- Pt₃W(10-10) surface (P6₃/mmc), 9.5 Å thin film: LDA (remark: doubtful: it includes the strain energy of another functional's geometry) surface energy γ 2.5 J m⁻²
- Br₃CsK₂ (P-3m1), S substitutional on Br (next to 6 K), substitution level 1/12: HSE06 lattice parameter a 4.887 Å, c-axis length 11.83 Å, ⟨d⟩ from the doped site to its 6 NNs 3.348 Å, per-atom volume change ΔV/V_0 -0.328 %
- NbPtSi(110) surface (Pnma), 6.6 Å thin film: MACE-MPA-0 (machine-learned potential) surface energy γ 2.0 J m⁻²
- HfO₆SnSr₂(100) surface (I4/m), 11.4 Å thin film: PBEsol CBM depth below vacuum 3.4 eV